Computed values

compound	system	method	remark	result
InGaZnO4 (amorphous, quench rate = 3 K/ps)	In atom (bonded to 6 O and 1 H; to 7 O without the defect; 2.03 Å from the defect) at an O vacancy holding two H (charge 0; as two H on metals; the missing O was bonded to 3 In and 1 Zn; nearest metals Zn at 1.9 Å, In at 2.2 Å, In at 2.2 Å, In at 2.3 Å and Ga at 3.1 Å)	HSE06 on r2SCAN geometries	such values missed their lab check, which had only other elements; a learned potential made the glass	quadrupole coupling C_Q of ¹¹⁵In 70 MHz
non-crystalline In–Ga–Zn oxide with [In]:[Ga]:[Zn] = 3:1:1	In atom (bonded to 4 O and 1 H; to 5 O without the defect; 1.91 Å from the defect) at an O vacancy holding one H (charge +1; as H on metal; the missing O was bonded to 1 In and 3 Zn; nearest metals In at 2.0 Å, Zn at 2.1 Å, Zn at 2.2 Å, Zn at 2.7 Å and Zn at 3.2 Å)	LAK on r2SCAN geometries	such values missed their lab check, which had only other elements; a learned potential made the glass	quadrupole coupling C_Q of ¹¹⁵In 82 MHz
amorphous oxide of In and Ga in the atomic ratio 3:1	In atom (bonded to 5 O; to 6 O without the defect; 2.77 Å from the defect) at an O vacancy (charge +2; the missing O was bonded to 3 In and 1 Ga; nearest metals In at 2.2 Å, Ga at 2.3 Å, In at 2.3 Å, In at 2.8 Å and Ga at 3.1 Å)	LAK on r2SCAN geometries	such values missed their lab check, which had only other elements; a learned potential made the glass	quadrupole coupling C_Q of ¹¹⁵In -212 MHz
amorphous In-Ga-Zn oxide (In:Ga:Zn = 4:1:1)	In atom (bonded to 6 O; 2.63 Å from the defect) at interstitial H (charge -1; as a hydroxyl; nearest metals Ga at 2.5 Å, In at 2.6 Å, In at 2.7 Å, Ga at 2.8 Å and In at 3.1 Å)	LAK on r2SCAN geometries	such values missed their lab check, which had only other elements; a learned potential made the glass; metals trap two of the electrons, and in HSE06 such forms are almost never as stable as charge +1; includes a lasting rearrangement of the glass	quadrupole coupling C_Q of ¹¹⁵In 136 MHz
amorphous In-Ga-Zn oxide (In:Ga:Zn = 2:1:1)	In atom (bonded to 5 O; 2.84 Å from the defect) at interstitial H (charge -1; as a hydroxyl; nearest metals Zn at 2.5 Å, Zn at 2.6 Å, Ga at 2.7 Å, In at 2.8 Å and Ga at 3.0 Å)	DFT (r2SCAN)	such values missed their lab check, which had only other elements; a learned potential made the glass; the structure isn't a minimum in HSE06; metals trap two of the electrons, and in HSE06 such forms are almost never as stable as charge +1; includes a lasting rearrangement of the glass; the sign means little, as η is near 1	quadrupole coupling C_Q of ¹¹⁵In -250 MHz; field-gradient asymmetry η 0.93
amorphous oxide of In and Zn in the atomic ratio 2:1	In atom (bonded to 6 O; 3.56 Å from the defect) at an O vacancy (charge 0; the missing O was bonded to 3 In; nearest metals In at 1.6 Å, In at 2.0 Å, In at 2.3 Å, In at 3.6 Å and In at 3.6 Å)	DFT (r2SCAN)	such values missed their lab check, which had only other elements; a learned potential made the glass; it may ionize in a larger cell	quadrupole coupling C_Q of ¹¹⁵In -323 MHz; field-gradient asymmetry η 0.11
am-In2O3	In atom (bonded to 5 O and 1 H; to 6 O without the defect; 2.14 Å from the defect) at an O vacancy holding one H (charge +1; as H on metal; the missing O was bonded to 3 In; nearest metals In at 1.9 Å, In at 2.3 Å, In at 2.4 Å, In at 3.4 Å and In at 4.0 Å)	LAK on r2SCAN geometries	such values missed their lab check, which had only other elements; a learned potential made the glass	quadrupole coupling C_Q of ¹¹⁵In -333 MHz